Mo4AgB4Sb (I-42m), (110) surface, slab: large / RPBE / RPBE-calculated hydrogen adsorption energy ΔE_H* -0.91 eV
Ra2MgH2S2 (#139) / HSE06 hybrid DFT / calculated direct band gap 3.83 eV / calculated energy gap including spin-orbit interaction 3.50 eV / mass density 5.54 g/cm3 / decomposition energy ΔE_d (compound minus competing phases) 10 meV per atom
tetragonal diarsenic pentoxide / r2SCAN meta-GGA / mass density 4.44 g/cm3 / decomposition energy ΔE_d (compound minus competing phases) -144 meV per atom / E_coh 4.06 eV atom⁻¹; vs expt.: As2O5 (P212121): cohesive energy = 4.32 eV per atom; As2O5 (amorphous): density = 4.32 g/cm³ (298 K)
bismuth arsenide (#146), spin polarization neglected / r2SCAN+rVV10 / E_form 0.0 eV atom⁻¹
ZrPt5Al(010) (#65) / r2SCAN meta-GGA / workfunction 4.5 eV
Cu2ReCl6 (R-3) / HSE06 hybrid DFT / calculated bandgap 2.1 eV
Zr4BN(110) (#91) / r2SCAN meta-GGA / workfunction 3.6 eV
Y4AgSi3As2 (#166) / r2SCAN meta-GGA / E_form -1.1 eV atom⁻¹
Sr7CuBi2 (#36) / r2SCAN+rVV10 / maximum local moment m_max 0.12 μB / net magnetization 0.03 T / absolute spin polarisation at the Fermi level 56 %
PdHgAl (#99) / r2SCAN meta-GGA / E_form -0.4 eV atom⁻¹
Zn7Ge(SH)12F4 (C2) / r2SCAN meta-GGA / total magnetic moment per atom 0.0 μ_B/atom
BaCdO2 (#152) / HSE06 hybrid DFT / calculated direct band gap 2.99 eV
Hg2SnSiP4 (#82) / HSE06 with spin-orbit coupling / calculated bandgap 1.2 eV
LiCu5Mg3Zn4Al4Se16 (#1) / r2SCAN meta-GGA / r2SCAN electronic dielectric constant 6.34
lithium metavanadate (#148) / r2SCAN+U / E_form -2.4 eV atom⁻¹
Fe3Co14Ni6B6 (R-3m), (0001) surface / the study of adsorption in BEEF-vdW (on RPBE's structures) / BEEF-vdW ensemble uncertainty in the H adsorption energy 0.07 eV / BEEF-vdW ensemble standard deviation of the OH adsorption energy 0.22 eV / Bayesian error estimate (BEEF-vdW) for the difference in hydrogen and OH adsorption energies 0.24 eV